HfWO5 [Pmc21, orthorhombic] was studied in PET-OMat-S (machine-learned potential), where its B_0 equals 44 GPa.
Within PBEsol, Ga2Al3P2As3 [Imm2] is found to have a B_0 of 77 GPa.
Fe2Co6PdPtNi6 [I4mm, tetragonal] was studied in MACE-MPA-0 (machine-learned potential), where its B_0 equals 195 GPa.
Within MACE-MPA-0 (machine-learned potential), PtPdNi2 [Pmmm, orthorhombic] is found to have a B_0 of 199 GPa.